ordered Ba0.25Sr0.5Ca0.25In (No. 166); r2SCAN; wavelength (dip in reflectance) 520 nm; reflectance (dip in reflectance) 58 %